First-principles data

CePd2Si2 in I4/mmm | DFT (r2SCAN) | mean Bader basin volume (Ce) 19.7 Å³ | mean Bader basin volume (Pd) 18.7 Å³ | mean Bader basin volume (Si) 15.8 Å³